DFT results

[RPBE//rev-vdW-DF2] the reaction MoF6* → MoF5* + F* on Mo(110) precovered with 10.7 NH per nm², 1.12 nm² cell (remark: any barrier to entering the layer is left out; DFT didn't follow the whole path): transition-state energy referenced to the vapour-phase reactant = 0.23 eV
[RPBE//rev-vdW-DF2] reaction Rh(C2H4)2(Cp)* → Rh(C2H4)(Cp)* + C2H4* on Rh(111) precovered with 5.1 H per nm², supercell area of 1.57 nm² (remark: a lower path, on which other bonds change too, may exist; any barrier to entering the layer is left out; only an estimate, as no saddle converged): transition-state energy referenced to the vapour-phase reactant = 1.32 eV
[RPBE//rev-vdW-DF2] transfer of one acetylacetonate ligand from adsorbed Ru(acac)3 to the Ru(0001) surface to leave adsorbed Ru(acac)2, acac: acetylacetonate (remark: DFT didn't follow the whole path): transition-state energy referenced to the vapour-phase reactant = 1.33 eV
[rev-vdW-DF2] the reaction BHF2* → BHF* + F* on Ir(111) (remark: this method missed its lab check; the path may rise further; only an estimate, as no saddle converged; a reactant or product has no intact minimum; further bonds break past the saddle): transition-state energy referenced to the vapour-phase reactant = -0.18 eV